First-principles data

- interstitial P in the Pd(100) subsurface, 1.6 P/nm², most stable site at a depth of 2.15–4.3 Å: r2SCAN+rVV10 on rescaled rev-vdW-DF2 geometries (remark: the same calculation in rev-vdW-DF2 missed its lab check on pure metals) absorption energy (P taken from gaseous PH3 minus 3/2 H2, negative if exothermic) -1.49 eV, energy relative to P on the surface 1.60 eV